DFT results

Q: What does Slack's formula on r2SCAN+U's elastic constants give for Li4CrSbO6 (space group C2)?
A: The lattice thermal conductivity at room temperature from the Slack model is 12.33 W/m-K.

Q: What does Slack's formula on r2SCAN's elastic constants give for MgHgO2 (space group R-3m)?
A: The lattice thermal conductivity at room temperature from the Slack model is 1.03 W/m-K.